Ti in place of one Cu atom 1.8 Å below the Cu(100) surface was studied in RPBE on rescaled rev-vdW-DF2 geometries (remark: the same calculation in rev-vdW-DF2 missed its lab check on pure metals), where its substitutional formation energy E_form (Ti supplied by solid titanium, Cu removed to solid copper) equals 0.03 eV and its segregation energy E_seg with respect to the same type of site at a depth of 5.4 Å (negative if this site is favoured) equals -0.09 eV.
Within rev-vdW-DF2, Al in place of one Ru atom 3.0 Å below the Ru(10-10) surface (remark: this method missed its lab check on pure metals) is found to have a substitutional formation energy E_form (Al supplied by solid aluminum, Ru removed to solid ruthenium) of -0.56 eV and a segregation energy E_seg with respect to the same type of site at a depth of 4.6 Å (negative if this site is favoured) of 0.03 eV.
O in place of one Ru atom 4.2 Å below the Ru/Si-terminated CsCl-type RuSi(110) surface (O relaxes off the site) was studied in BEEF-vdW on rescaled rev-vdW-DF2 geometries (remark: the same calculation in rev-vdW-DF2 missed its lab check on pure metals), where its substitutional formation energy E_f (μ_O from gaseous H2O minus H2, μ_Ru from bulk solid Ru) equals 3.89 eV.
Within BEEF-vdW on rescaled rev-vdW-DF2 geometries, substitutional Cu on the Ta site 0.9 Å below the N-terminated ε-TaN(10-11) surface (remark: the same calculation in rev-vdW-DF2 missed its lab check on pure metals) is found to have a substitutional formation energy E_form (Cu supplied by solid copper, Ta removed to solid tantalum) of 2.12 eV and a segregation energy E_seg with respect to the same type of site at a depth of 3.3 Å (negative if this site is favoured) of -1.49 eV.
substitutional Ag at a top-layer Al site of the Al-terminated Al3Ti(110) surface was studied in rev-vdW-DF2 (remark: this method missed its lab check on pure metals), where its substitutional formation energy E_form (Ag supplied by solid silver, Al removed to solid aluminum) equals 0.52 eV and its segregation energy E_seg with respect to the same type of site at a depth of 5.4 Å (negative if this site is favoured) equals -0.44 eV.
Within RPBE on rescaled rev-vdW-DF2 geometries, tungsten replacing one host atom in the outermost plane of the palladium (111) surface (remark: the same calculation in rev-vdW-DF2 missed its lab check on pure metals) is found to have a substitutional formation energy E_form (W supplied by solid tungsten, Pd removed to solid palladium) of -0.38 eV and a segregation energy E_seg with respect to the same type of site at a depth of 4.5 Å (negative if this site is favoured) of 0.91 eV.
Within DFT (r2SCAN), Au on Ti's site in amorphous TiSi (mean over sites) (remark: not checked against measurements; a learned potential made the glass) is found to have an E_f of the substitutional defect relative to bulk Au and bulk Ti of 1.44 eV.
Within BEEF-vdW on rescaled rev-vdW-DF2 geometries, W in place of one Sc atom 4.9 Å below the Al/Sc-terminated Al3Sc(111) surface (remark: the same calculation in rev-vdW-DF2 missed its lab check on pure metals) is found to have a substitutional formation energy E_form (W supplied by solid tungsten, Sc removed to solid scandium) of 1.91 eV.
Within rev-vdW-DF2, Ge substituting for one Si atom at a depth of 2.3 Å in Mo/Si-terminated tetragonal MoSi2(110) (remark: this method missed its lab check on pure metals) is found to have a substitutional formation energy E_form (Ge supplied by solid germanium, Si removed to solid silicon) of 0.68 eV and a segregation energy E_seg with respect to the same type of site at a depth of 4.5 Å (negative if this site is favoured) of 0.06 eV.
Within BEEF-vdW on rescaled rev-vdW-DF2 geometries, substitutional Cl at the Zr site 4.3 Å below the Si-terminated ZrSi2(021) surface (axes c < a < b, Cl relaxes off the site) (remark: the same calculation in rev-vdW-DF2 missed its lab check on pure metals) is found to have a ΔE for host + HCl(g) → host with Cl replacing one Zr + ½ H2(g) + Zr(s) of 6.27 eV and a segregation energy E_seg with respect to the same type of site at a depth of 4.6 Å (negative if this site is favoured) of 0.65 eV.
sulfur replacing one host atom in the outermost plane of the tungsten (100) surface (S does not stay on-site when relaxed) was studied in BEEF-vdW on rescaled rev-vdW-DF2 geometries (remark: the same calculation in rev-vdW-DF2 missed its lab check on pure metals; metastable, as the impurity lies over 1 eV lower away from the site), where its substitutional formation energy E_f (μ_S from gaseous H2S minus H2, μ_W from bulk solid W) equals -1.84 eV and its segregation energy E_seg with respect to the same type of site at a depth of 4.6 Å (negative if this site is favoured) equals -4.87 eV.
substitutional Cl at a top-layer Si site of the Si-terminated CoSi2(111) surface was studied in rev-vdW-DF2 (remark: this method missed its lab check on pure metals; the thin clean slab is slightly more stable with its upper planes slid), where its ΔE for host + HCl(g) → host with Cl replacing one Si + ½ H2(g) + Si(s) equals 0.22 eV and its segregation energy E_seg with respect to the same type of site at a depth of 6.1 Å (negative if this site is favoured) equals -2.77 eV.